Computed values

At the HSE06 level, the Al–H complex (Al_La–H_i) in hexagonal La2O3 (charge 0, spin 1/2, about C1 symmetry, nucleus: Al with 4 O at 1.79 to 1.80 Å, part of the defect, 4.08 Å from the atom with the most spin) (remark: this charge is never the stable one; the cell is far too small for this state; the isotropic part lacks core polarization) shows a ²⁷Al principal hyperfine constant Aii (smallest in magnitude) of 11.9 MHz, an intermediate-magnitude principal component of A(²⁷Al) of 12.2 MHz and a largest-magnitude principal component of A(²⁷Al) of 12.8 MHz.
According to HSE06, an O vacancy plus H close to the interface between monoclinic-phase HfO2(001) and amorphous SiO2 (0.6 angstroms inside the SiO2 (amorphous) from interface 1) (remark: one site in one model; its rebonding leaves an atom further out short of a bond) has a net spin moment, q = -1 of 0.00 μB, a minimum bond length at the H atom (H–Si bond), charge state -1 of 1.660 Å and an intrinsic atomic orbital (IAO) partial charge of H in charge state -1 of -0.25 e.
At the r2SCAN on HSE06 geometries level, Li on Mg's site next to N on O's site in MgO (Fm-3m) (charge +3, spin 1/2, about Cs symmetry, nucleus: Mg with 6 O at 1.97 to 2.15 Å and 1 N at 2.46 Å, 2.46 Å from the atom with the most spin) shows a magnesium-25 quadrupole coupling constant eQV_zz/h of 2.94 MHz and a ∫(ρ↑ − ρ↓) dV over the atom's Voronoi cell of 0.004 electrons.
At the r2SCAN+rVV10 level, the band of the rock of CH3 bonded to C (the highest in wavenumber of 3 such; 4 modes per cell) at the reacting site after the step O-H* + Mo(NtBu)2(NMe2)2 → O-Mo(NtBu)2(NMe2)* + HNMe2 on α-cristobalite SiO2(101) slab bearing 4.9 single silanols (≡Si-OH) per square nanometer of surface (computational cell 1.6 nm² in area) (remark: such values missed their lab check in r2SCAN+rVV10; the product may have lower forms) shows a harmonic vibrational frequency (intensity-weighted average) of 1040 1/cm and a ν̃_harm with H replaced by ²H of 828 1/cm.
At the DD-RSH-CAM level, Sr at the Al position (SrAl) in ordered In0.25Al0.75As (P-43m, cubic) (ordered phase of the alloy) (remark: a further charge may be stable; this method missed its lab check) shows a most positive thermodynamically stable charge state of 0.00 e and a lowest stable net charge of -1 e.
According to r2SCAN, an extra Ni atom in amorphous GeSe (charge +1, mean over cells) (remark: a learned potential made the glass) has a Bader charge of nickel (Ni) at the saddle point of the diffusion hop of 0.32 e, a net spin moment at the migration saddle point of 1 μB, a dNN(Ni) at the migration transition state of 2.27 Å and a host strain energy at the saddle point of the hop of 0.83 eV.
According to r2SCAN, the F–vacancy complex (FO–VO) in hexagonal GeO2 (charge -1, atom: O with 2 Ge at 1.73 to 1.82 Å, 2.8 Å from the defect) (remark: the vacancy's electrons may be shared out unevenly) has an O Bader charge q (ground state) of -1.27 e and a change in O Bader charge relative to the perfect crystal of -0.01 e.
According to r2SCAN, the B-F pair (interstitial B and F off-centre on a vacant Mo site) in Mo (Im-3m, cubic) (108-site cell, pair separation 1.47 Å, no common host neighbours, B with 5 and F with 5 Mo neighbours) has a F off-site displacement of 0.59 Å.
At the r2SCAN level, near-interface V_O, SiO2 on the polar faces of GaN (N-face (000-1) GaN/a-SiO2 interface 2, 1.4 Å into the SiO2) (remark: one site in one model; shallow levels aren't counted; includes a wider rearrangement of the stack) shows a stable defect charge at EF − EV = 0, with EV that of GaN of 2 e and an equilibrium charge state with EF at the conduction band edge of GaN of 0.00 e.
According to one-shot HSE06 on r2SCAN+rVV10 orbitals and geometries, a freestanding (001)-oriented ZrO2 thin film 6 cation layers thick, cut from the ferroelectric orthorhombic Pca2_1 phase (polar axis c, 1×2 cell, 2 OH⁻ on the positive face and 2 H⁺ on the negative face, co-doped with 1 La for Zr and 1 F for O per 53 Å² cell, dopants in the outermost cation layer at the negative face) (remark: the same calculation in r2SCAN+rVV10 missed its lab check; includes a rearrangement of a face with the dopants in the middle) has a dopant segregation energy (mid-film reference, negative when segregation is favored) of -1.648 eV per La.
According to LAK on r2SCAN geometries, the 24 Ga atoms in amorphous InGaZnO4 (cooled at 3 K/ps) (defect-free, quenched sample 6) (remark: such values missed their lab check; a learned potential made the glass) has a site-averaged absolute value of C_Q for ⁷¹Ga (all Ga sites) of 15.8 MHz, a mean absolute ⁷¹Ga quadrupolar coupling constant C_Q over the 18 sites coordinated by 4 O atoms of 16.4 MHz and a mean absolute ⁷¹Ga quadrupolar coupling constant C_Q over the 5 sites coordinated by 5 O atoms of 14.2 MHz.
At the r2SCAN + a Boltzmann size-effect model level, CaAg2 (Imma, orthorhombic) (J ⟂ [100] within the (010) surface plane, single crystal, Fuchs-Sondheimer-type diffuse surfaces with p = 0) (remark: not checked against measurements; its bulk resistivity comes from a calculation that missed its lab check) shows a thin-film resistivity at 295 K and 5 nm thickness of 20.6 uOhm cm, a thin-film resistivity at 295 K and 10 nm thickness of 14.6 uOhm cm and a thin-film resistivity at 295 K and 20 nm thickness of 11.3 uOhm cm.